Computed values

silicon (100) surface (2×1) whose dimers each carry one hydrogen atom and one OH group, with all the groups on the same side of the row, surface Si atom (bonded to H and 2 Si, and to Ge of the adsorbate; 1.5 Å below the adsorbate-free surface's top heavy atom) beside reacted GeCl4 (split into Cl3Ge (on Si) and Cl (on Si)), adsorbed at a surface density of 0.85 × 10¹⁴ per cm² / PBEsol ΔSCF on r2SCAN+rVV10 geometries (remark: its lab check passed, but had no case like this; the surface is metastable, as it has a lower form; includes a rearrangement of the slab; other products may be lower) / core-level Si 2p3/2 binding energy (from the vacuum level of the adsorbate-free surface, calibrated to one measured line): 104.30 eV / core-level Si 2p3/2 binding-energy shift (relative to the substrate's own line): 0.59 eV
bare β-Si3N4(10-10), surface Si atom (bonded to 3 N, and to Cl of the adsorbate; 0.1 Å above the adsorbate-free surface's top heavy atom) beside intact adsorbed HCl, coverage 0.76 per nm² / r2SCAN ΔSCF on r2SCAN+rVV10 geometries (remark: its lab check passed, but had no case like this; at best metastable, as a reacted form is lower) / core-level Si 2p3/2 binding energy (from the vacuum level of the adsorbate-free surface, calibrated to one measured line): 108.36 eV / core-level Si 2p3/2 binding-energy shift (relative to the substrate's own line): 0.97 eV / initial-state part of the Si 2p3/2 shift (relative to the substrate's own line): 0.92 eV / final-state (screening) part of the Si 2p3/2 shift (relative to the substrate's own line): 0.05 eV